Crystal; Space group; Case; Method; Remark; Result
hexagonal Ga2GeN; P6_3/mmc; -; PBEsol; -; formation energy 0.11 eV per atom
monoclinic C7H3AtN4; P2_1; at 1.5 GPa; HSE06+D3(BJ); -; calculated band gap 3.05 eV
orthorhombic ordered Ga0.5Al0.5As; Pmc2_1; -; HSE06; -; formation energy -0.55 eV per atom
rhombohedral yttrium aluminum oxide (Y3AlO6); R3; at 3 GPa; PBEsol; -; calculated smallest direct gap 4.657 eV
C10H8BrP3O2; P21/m; -; rVV10; -; hole mass (harmonic mean over directions) 2.141 m_e
orthorhombic CuC2N3; Cmcm; -; r2SCAN; -; "onset of strong absorption (10 per μm) 2.787 eV; reflectance at 589 nm 17.56 %; refractive index at 589 nm 2.442; extinction coefficient at 589 nm 0.000; refractive index at 193 nm 1.605; extinction coefficient at 193 nm 1.153"
ErCoC; P42/mmc; +1.6% uniaxial strain along [100]; HSE06; -; net magnetic moment 1.57 μB per atom
tetragonal intermetallic Pd2CoIn; P4/mmm; -; PBEsol; -; "longitudinal speed of sound in a polycrystal 4.735 km/s; transverse speed of sound in a polycrystal 2.307 km/s; elastic Debye temperature 314.1 K"
cubic Mo4Cr3WMn4Al4; P-43m; -; AM05; -; net magnetic moment 0.49 μB per atom
rhombohedral In2Al5As4P3; R3m; -; PBEsol; -; hole mass (harmonic mean over directions) 0.256 m_e
hexagonal BaHOBr; P6_3mc; -; LDA; doubtful: it includes the strain energy of another functional's geometry; formation energy -2.24 eV per atom
tetragonal HBr; I4mm; -; rev-vdW-DF2; -; calculated band gap 3.94 eV